a free-standing (0001) film of 6 cation layers cut from hexagonal (P-3m1) La2O3, indexed on a 3.9 × 3.9 × 6.1 Å cell, 2×2 cell, bare, doped with 1 Hf for La and 1 N for O per 53 Å² cell, dopants in the second cation layer by PBEsol on r²SCAN+rVV10 geometries (remark: not checked against measurements) => solution energy (taking up monoclinic HfO2 and NH3 and giving off hexagonal La2O3 and H2O) 3.133 eV per Hf, change on doping in the vacuum-level step (face near the dopants minus far face) 0.13 eV
freestanding (110)-oriented rutile GeO2 (P42/mnm) film 6 cation layers thick, 2×1 cell, bare, doped with 1 Hf for Ge per 36 Å² cell, dopants in the outermost cation layer by r²SCAN on r²SCAN+rVV10 geometries (remark: not checked against measurements) => solution energy (taking up monoclinic HfO2 and giving off rutile GeO2) 1.314 eV per Hf, change on doping in the vacuum-level step (face near the dopants minus far face) -0.24 eV
unsupported 6-cation-layer ZrO2 (101) slab cleaved from the tetragonal P42/nmc phase, indexed on a 3.6 × 3.6 × 5.2 Å cell, bare, doped with 1 Hf for Zr per 45 Å² cell, dopants in the middle layers by PBEsol on r²SCAN+rVV10 geometries (remark: not checked against measurements) => solution energy (taking up monoclinic HfO2 and giving off monoclinic ZrO2) 0.062 eV per Hf, magnitude of the change on doping in the vacuum-level step 0.00 eV